Simulation summary

According to PBEsol, a Pt_{Ir} center in YIrZn intermetallic [Cmcm] (1/12 substitution) has an average DOS within approximately ±0.4 eV of the Fermi level of 0.486 states/eV per atom.
According to HSE06+D3(BJ), an As_{Ta} center in 2H-TaSe2 [P63/mmc] (1/8 substitution) has an average DOS within approximately ±0.4 eV of the Fermi level of 0.413 states/eV per atom.
According to PBEsol, Li2SrAg2P2 [R-3m] has an average DOS within approximately ±0.4 eV of the Fermi level of 0.126 states/eV per atom.
At the r2SCAN level, NbRhCoGa [I-4m2] shows an average DOS within approximately ±0.4 eV of the Fermi level of 0.547 states/eV per atom.